Simulation summary

| Crystal | Space group | Case | Functional | Remark | Result |
|---|---|---|---|---|---|
| Al8CuRh2Ti | Cmmm, orthorhombic | +3% uniaxial deformation along [001], cell otherwise fixed | GGA-PBE | - | DOS within ~0.4 eV of E_F 0.402 states/eV per atom; strain energy 9.401 meV/atom; longitudinal stress in uniaxial tension (+) or compression (−) 5.604 GPa |
| CrSr3N3 | P6_3/m, hexagonal | pressure: 10 GPa | GGA-PBE | - | DOS within ~0.4 eV of E_F 0.312 states/eV per atom |
| NiCo2RuSi8 | C2/m, monoclinic | - | revPBE | doubtful: the average over energy may be far from the value at the Fermi level itself, and can even change the other way | DOS within ~0.4 eV of E_F 0.391 states/eV per atom |
| Te | C2/m, monoclinic | - | rev-vdW-DF2 | - | DOS within ~0.4 eV of E_F 0.571 states/eV per atom; energy per atom referenced to the Pm-3m structure 1.36 meV/atom |